Simulation summary

We ran r²SCAN on r²SCAN+rVV10 geometries on a Ru atom (in C5H5Ru; bonded to 5 C, and to 3 O and Hf of the surface) of the adsorbed product of the step O-H* + RuCp2 → O-Ru(C5H5)* + CpH on hydroxylated monoclinic HfO2(-111) surface (2.3 terminal OH/nm², 2.3 bridging OH/nm²) (0.76 nm⁻² coverage) (remark: the product may have lower forms) and found that its ground-state q_Bader(Ru) is 0.74 e, its Bader charge of Ru with the core hole (hole charge included) is 0.57 e and its change in adsorbate Bader electron population from the ground state to the core-hole state (overestimates electron transfer) is 0.48.
We ran optB88-vdW//rev-vdW-DF2 on CH2CH(CH2)O adsorbed on Ir(211) (remark: the same calculation in rev-vdW-DF2 missed its lab check) and found that its formation energy (gas-phase references: CH4, H2O, H2) is 2.01 eV.
We ran RPBE ΔSCF on r²SCAN+rVV10 geometries on a C atom (bonded to 2 O and C, and to Si of the surface) of intact adsorbed EtCOOH on clean (010)-oriented NiSi surface (Pnma convention, b shorter than a and c) (0.89 nm⁻² coverage) (remark: its lab check passed, but had no case like this; the thin slab distorts; the surface is metastable, as it has a lower form; at best metastable, as a reacted form is lower; a bond of the surface opens) and found that its binding energy Eb of the carbon 1s level with respect to the Fermi energy after calibration to one experimental line is 286.64 eV.
When atomic chlorine on Mo(110) (Cl areal density 1.8 nm⁻², minimum-energy site) is calculated with rev-vdW-DF2, the maximum host-atom displacement Δr_max is 0.08 Å and the energy cost of distorting the host lattice is 0.10 eV.
We ran DFT (r2SCAN) on hexagonal wurtzite Zn0.67Mg0.33O having Na on 4.17% of its cation sites and compensating vacancies on 2.08% of its O sites (zero pressure, one Zn30Mg16Na2O47 SQS) (remark: not checked against measurements) and found that its longitudinal acoustic velocity along c (open circuit) is 6.62 km/s.
We ran DFT (r2SCAN) on wurtzite GaN with Sc on 25% of the cation sites, with the dopants filling whole columns along c (stress-free, Ga36Sc12N48 cell, single domain) (remark: not checked against measurements) and found that its elastic tensor component C11 is 300 GPa, its elastic tensor component C12 is 139 GPa, its elastic tensor component C13 is 114 GPa, its elastic tensor component C33 is 284 GPa and its elastic tensor component C44 is 82 GPa.
We ran harmonic transition-state theory on optB88-vdW//rev-vdW-DF2 on Al(N(CH3)2)(CH3O)* decomposition to Al(N(CH3)2)* and CH3O* on aluminum-terminated Al3Ta(110) (remark: the same calculation in rev-vdW-DF2 missed its lab check on barriers) and found that its log10 of the forward rate coefficient in s⁻¹ at 200 °C is 6.2, its log10 of the forward rate coefficient in s⁻¹ at 300 °C is 7.3, its log10 of the forward rate coefficient in s⁻¹ at 400 °C is 8.0 and its log10 of the reverse rate constant in s⁻¹ at 300 °C, per site at unit coverages is 11.9.
When the reaction [C4H7O2]* + HfCp(NMe2)3 → NMe2* + [C4H7O2]Hf(C5H5)(NMe2)2* (HfCp(NMe2)3 = (cyclopentadienyl)tris(dimethylamido)hafnium) at a full inhibitor layer of butanoic acid (bound by nPrCOOH → C4H7O2* + ½ H2; 6.3 per nm²), less one molecule per cell, on clean ruthenium (0001) surface (1.57 nm² supercell, gas pressure 10 Pa) is calculated with transition-state theory on optB88-vdW//r²SCAN+rVV10 (remark: not checked against measurements; a structure isn't fully relaxed; a surface atom is drawn up, over an unknown barrier; from a constrained structure, not a true saddle; its electronic state is in doubt; with estimated vibrations), the log10(k/s⁻¹) from the adsorbed state at 250 °C is -54.1.